[r2SCAN+U] Ca₂FeO₄ (Cmce): mean Bader charge (Ca) = 1.59 e, mean Bader charge (Fe) = 1.96 e, mean Bader charge (O) = -1.28 e